Calculated properties

Calculations on Pt2Al [Fm-3m] with r2SCAN-L yield a theoretical E_gap of 0.00 eV.
Calculations on epsilon-CoSi (+1.5% uniaxial strain along [111]) with HISS yield a theoretical E_gap of 0.00 eV.
Calculations on SiO2 [P6322, #182] with DFT-HSE06 yield a theoretical E_gap of 7.30 eV. When SiO2 (amorphous, fused silica) is measured, the band gap is 8.7 eV.
Calculations on HfCu2Al [P63/mmc, #194] with DFT-HSE06 yield a theoretical E_gap of 0.00 eV.